Simulation summary

At the DD-r2SCAN + one-dimensional multiphonon theory with HSE06 coupling level, the vacancy-scandium pair (V_C–Sc_Si) in 4H-SiC [P6_3mc, #186] (at the h site of C and the k site of Si, spin moment 0 μB in charge state +1 and 1 μB in charge state 0) (remark: from an extrapolated curve; other routes probably dominate; such values missed their lab check badly, and real capture can be far faster) shows an electron trapping cross-section at room temperature, direct multiphonon mechanism, trap charge +1 before capture of 1.5e-20 cm². According to HSE06 + one-dimensional multiphonon theory, a titanium vacancy (V_Ti) in rutile TiO2 (total spin moment of 0 μB in the -2 charge state and 1 μB in the -3 charge state, with a metastable structure in the -3 charge state) (remark: one charge is never the lowest (negative U); an unsure charge correction; depends on the cell's size; from an extrapolated curve; such values missed their lab check badly, and real capture can be far faster) has an electron trapping cross-section at room temperature, direct multiphonon mechanism, trap charge -2 before capture of 1.9e-15 cm², an electron trapping cross-section at 150 K, direct multiphonon mechanism, trap charge -2 before capture of 1.7e-15 cm², an electron trapping cross-section at 450 K, direct multiphonon mechanism, trap charge -2 before capture of 2.3e-15 cm², a C_n (300 K, direct multiphonon capture, defect charge q = -2 before capture) of 2.3e-08 cm³/s and an apparent activation energy for thermally activated electron capture, from σ_n(T) near 300 K, capture at charge -2 of 0.01 eV. At the HSE06 + one-dimensional multiphonon theory level, the vacancy-beryllium pair (V_O–Be_Ga) in monoclinic Ga2O3 (mean bond lengths 2.00 Å to the 6 O neighbours of the Ga site and 1.87 Å to the 3 Ga neighbours of the O site, net magnetization 1 μB at charge 0 and 0 μB at charge -1, metastable configuration of charge 0) (remark: one charge is never the lowest (negative U); the host also self-traps holes; from an extrapolated curve; other routes probably dominate; such values missed their lab check badly, and real capture can be far faster) shows a hole-capture cross section of the -1 charge state at room temperature, direct multiphonon process of 4.1e-17 cm², a hole-capture cross section of the -1 charge state at 150 K, direct multiphonon process of 2.2e-17 cm², a hole-capture cross section of the -1 charge state at 450 K, direct multiphonon process of 9.9e-17 cm², a nonradiative hole capture coefficient at room temperature, direct multiphonon emission, for a centre initially in charge state -1 of 2.5e-10 cm³/s and an activation energy of the hole capture cross section near 300 K for charge state -1 of 0.05 eV. At the r2SCAN + one-dimensional multiphonon theory with HSE06 coupling level, the sodium-zinc pair (Na_i–Zn_Si) in Si (total magnetic moment 1 μB for q = 0 and 0 μB for q = -1) (remark: less sure for a partly filled level; depends on the cell's size; from an extrapolated curve; other routes probably dominate; such values missed their lab check badly, and real capture can be far faster) shows an electron trapping cross-section at room temperature, direct multiphonon mechanism, trap charge 0 before capture of 2.8e-23 cm². According to DD-r2SCAN + one-dimensional multiphonon theory with HSE06 coupling, the vacancy-nitrogen pair (V_O–N_O) in m-HfO2 (4-fold Hf-coordinated O site (mean distance 2.20 Å) and 3-fold Hf-coordinated O site (mean distance 2.08 Å), total magnetic moment 1 μB for q = +2 and 0 μB for q = +1, metastable configuration for q = +2) (remark: one charge is never the lowest (negative U); the host also self-traps holes; from an extrapolated curve; such values missed their lab check badly, and real capture can be far faster) has a hole-capture cross section of the +1 charge state at room temperature, direct multiphonon process of 1.4e-17 cm². According to HSE06 + one-dimensional multiphonon theory, In on Ga's site next to Zn on Ga's site in wurtzite GaN [P63mc] (net spin 1 μB at charge 0 and 0 μB at charge -1) (remark: from an extrapolated curve; near or past the s-wave limit, so it only shows fast capture; such values missed their lab check badly, and real capture can be far faster) has a hole-capture cross section of the -1 charge state at room temperature, direct multiphonon process of 3.6e-14 cm², a hole-capture cross section of the -1 charge state at 150 K, direct multiphonon process of 6.9e-14 cm², a hole-capture cross section of the -1 charge state at 450 K, direct multiphonon process of 2.4e-14 cm², a nonradiative hole capture coefficient at room temperature, direct multiphonon emission, for a centre initially in charge state -1 of 3.6e-07 cm³/s and an activation energy of the hole capture cross section near 300 K for charge state -1 of -0.02 eV. According to HSE06 + one-dimensional multiphonon theory, the hydrogen-nitrogen pair (H_i–N_O) in InGaZnO4 (indium gallium zinc oxide) [P2/m, #10] (cation-ordered model, O sublattice site surrounded by 2 Ga + 2 Zn at 2.03 Å on average, spin moment 1 μB at charge +3 and 0 μB at charge +2, higher-energy local minimum at charge +2) (remark: one charge is never the lowest (negative U); the pair isn't bound at some charges; the repulsion is overstated; such values missed their lab check badly, and real capture can be far faster) has a hole-capture cross section of the +2 charge state at room temperature, direct multiphonon process of 5.8e-22 cm², a hole-capture cross section of the +2 charge state at 150 K, direct multiphonon process of 7e-24 cm², a hole-capture cross section of the +2 charge state at 450 K, direct multiphonon process of 4.6e-21 cm², a nonradiative hole capture coefficient at room temperature, direct multiphonon emission, for a centre initially in charge state +2 of 4.7e-15 cm³/s and an activation energy of the hole capture cross section near 300 K for charge state +2 of 0.14 eV. According to HSE06 + one-dimensional multiphonon theory, the vacancy-gallium pair (V_N–Ga_Al) in AlN (aluminum nitride) (total spin moment of 1 μB in the 0 charge state and 0 μB in the -1 charge state, with a metastable structure in the 0 charge state) (remark: such values missed their lab check badly, and real capture can be far faster) has an electron trapping cross-section at room temperature, direct multiphonon mechanism, trap charge 0 before capture of 5.6e-18 cm², an electron trapping cross-section at 150 K, direct multiphonon mechanism, trap charge 0 before capture of 6.7e-18 cm², an electron trapping cross-section at 450 K, direct multiphonon mechanism, trap charge 0 before capture of 5.4e-18 cm², a C_n (300 K, direct multiphonon capture, defect charge q = 0 before capture) of 1.2e-10 cm³/s and an apparent activation energy for thermally activated electron capture, from σ_n(T) near 300 K, capture at charge 0 of 0.00 eV.